Simulation summary

| crystal | space group | theory | result | measured |
|---|---|---|---|---|
| AuLiS$_{2}$ | P4$_{2}$/mmc, No. 131 | HSE06 | calculated minimum vertical gap between the valence and conduction bands 1.95 eV; bandgap calculated with spin–orbit coupling (SOC) 1.13 eV | - |
| In$_{2}$ZrB$_{2}$O$_{6}$ | R$\bar{3}$, No. 148 | HSE06 | total magnetic moment per atom 0.00 μ_B/atom | - |
| BiRbS$_{2}$ | C2/c, No. 15 | r²SCAN+rVV10 | total magnetic moment per atom 0.00 μ_B/atom | - |
| Sc$_{2}$GaO$_{6}$B | C2/m, No. 12 | PBEsol | total magnetic moment per atom 0.00 μ_B/atom | - |
| D022 TiAl3 | I4/mmm | a learned potential, quasi-harmonic to first order, on a structure that the potential relaxed and DFT didn't | MLIP-predicted CLTE at T = 300 K, averaged over the three axes 11.5 ppm/°C; mean α$_{L}$ (ML potential, 300–1000 K) 12.6 ppm/°C; Grüneisen parameter γ at 300 K (MLIP) 1.59; thermal pressure coefficient αK_T at 300 K (MLIP) 3.67 MPa/K; linear thermal expansion coefficient along the a axis at 300 K from a machine-learning potential 11.0 ppm/°C; coefficient of thermal expansion in the b direction at 300 K calculated with a machine learning interatomic potential 11.0 ppm/°C | linear thermal expansion coefficient = 13.5 10⁻⁶/K, linear thermal expansion coefficient = 14 10⁻⁶/K |
| BaIn4 | I4/mmm | r2SCAN | phonon-limited resistivity at 300 K along the most conductive direction (r2SCAN) 22.21 μΩ cm; resistivity ratio of the least conductive to the most conductive direction at the r2SCAN level 2.84; electron-phonon resistivity at 77 K in the Ziman approximation 6.44 μΩ cm; phonon-limited (1/ρ)(dρ/dT) at T = 300 K from r2SCAN 0.34 % per K; Drude momentum relaxation time at T = 300 K calculated with r²SCAN 11.4 fs; Drude plasma frequency calculated with r2SCAN 3.89 eV | - |
| GaIn$_{7}$Ca | Fmm2, No. 42 | r2SCAN | calculated energy band gap 0.00 eV | - |
| CaNiCu4 | P-6m2 | r²SCAN, from the optical spectrum | intraband plasma energy ħω_p 4.89 eV | - |